First-principles data

Calculations on the mean line of the regular N atoms inside the Al0.25Ga0.75N in a stack of pseudomorphic Al0.25Ga0.75N layer on a GaN(0001) substrate with PBEsol ΔSCF on HSE06 geometries (remark: one small model of the interface; the alloy is an ordered stand-in; includes this model's interface dipole) yield a N 1s line position on the binding-energy scale (GaN VBM at zero, calibrated to one measured line) of 396.10 eV.
Calculations on a surface N atom (bonded to H and Si, and to Si of the adsorbate; donating an H bond to N; level with the adsorbate-free surface's top heavy atom) beside the adsorbed product of the step N-H* + N-SiH3* → (N)2SiH2* + H2 (earlier: SiH3(NiPr2) binds at N-H and loses NiPr2 as HNiPr2) on (0001) surface of β-Si3N4 with NH2 and NH coverages of 6.0 and 6.0 nm⁻² (coverage 0.67 per nm²) with r²SCAN ΔSCF on r²SCAN+rVV10 geometries (remark: its lab check passed, but had no case like this; the product may have lower forms) yield a N 1s binding energy (referenced to the vacuum level of the adsorbate-free surface, calibrated to one measured line) of 401.15 eV, a XPS chemical shift of N 1s from the substrate component of 0.73 eV, an initial-state contribution to the N 1s core-level shift relative to the substrate peak of 0.20 eV and a screening component of the substrate-referenced nitrogen 1s binding-energy shift of 0.53 eV.